Computed values

crystal	symmetry	functional	remark	formation energy [eV/atom]
CaLuSeS	P4mm	SevenNet-0 (machine-learned potential)	-	-1.9
BaZnGa2Cd	I-4m2	PBEsol+D3	doubtful: it includes the strain energy of another functional's geometry	-0.3